Simulation summary

Compound & Space group & System & Theory & Result \\
\hline
ordered Hf0.25Ti0.75Si2 & Amm2 & - & optB88-vdW & N(E) within ~0.4 eV of EF 0.286 states/eV per atom \\
indium & Cmce & - & GGA-PBEsol & N(E) within ~0.4 eV of EF 0.302 states/eV per atom; max. Γ phonon freq. (computed cell) 157.8 1/cm \\
ordered CuS0.625Se0.375 & P3m1 & - & vdW-DF-cx & N(E) within ~0.4 eV of EF 0.761 states/eV per atom \\
ZrMnSn2 & Pmm2 & treated as non-magnetic & GGA-PBE & N(E) within ~0.4 eV of EF 1.024 states/eV per atom \\